Calculated properties

Calculations on neutral antisite tellurium on the platinum sublattice (Te_Pt) in moncheite (PtTe2) (calculated in a cell of 27 atoms) with PBE+D3(BJ) yield a DOS within ~0.4 eV of E_F of 0.430 states/eV per atom.